(211)-oriented CaPd4Si2 surface [P4_2/mnm, No. 136]
functional: r2SCAN
surface energy: 1.29 J/m²

Ti3Ge2 [P4/mbm, No. 127]
functional: PBEsol
formation energy: -0.72 eV per atom

LaYMn4Si4 [P4/mmm, No. 123]
functional: r2SCAN
bulk modulus: 89 GPa

cubic perovskite BaNbO3
functional: phonons alone in r2SCAN, at 300 K
mean free path of electrons at 300 K in r2SCAN: 16.0 nm

CaLaN4 [C2]
functional: r2SCAN+rVV10
density: 4.74 g/cm³
energy above competing phases: 29 meV/atom
cohesive energy: 5.17 eV/atom
states at Fermi level: 0.46 per eV per atom

PbTi2O6 [C2/m, No. 12]
functional: r2SCAN+U
bulk modulus: 159 GPa

(010)-oriented MgCoAl2 surface [Cmcm, No. 63]
functional: RPBE
adsorption energy of N by RPBE: -0.54 eV

Mg4Zn12SeS15 [R3m]
functional: evGW0
calculated band gap: 4.18 eV

As16S17 [P2, No. 3]
functional: G₀W₀@r2SCAN (with r2SCAN's spin-orbit coupling added)
calculated least direct gap by G0W0 with spin-orbit coupling: 3.04 eV
calculated excess of the least direct gap over the band gap by G0W0 with spin-orbit coupling: 0.15 eV

(11-20)-oriented rhombohedral PdAl surface
functional: r2SCAN+rVV10
work function: 4.68 eV

W15Mo16Fe [F-43m, No. 216]
functional: r2SCAN
remark: the magnetic order is undecided
largest atomic moment: 2.90 μB
magnetisation: 0.07 T
size of the spin polarisation at Fermi level: 15 %
lead of parallel spins over the best other order: 19 meV per magnetic atom

Li3Bi3Si2O10 [Pc]
functional: r2SCAN
volume: 13.2 Å³ per atom